DFT results

compound	system	theory	remark	lattice thermal conductivity at 200 K [W/(m K)]	lattice thermal conductivity at 400 K [W/(m K)]	lattice thermal conductivity at 600 K [W/(m K)]
4H-carborundum	Na-for-Si substitution (Na<sub>Si</sub>), 4H polytype, quasi-cubic (k) Si site, charge -3, no free-carrier scattering, 1e20 defects/cm³, averaged over directions	HSE06 (partly with r²SCAN force constants) + T-matrix and Boltzmann transport	the same calculation in r2SCAN missed its lab check on dopants that give free carriers; the defect's scattering is probably a little low; from a small supercell, whose images affect the defect strongly	414	168	111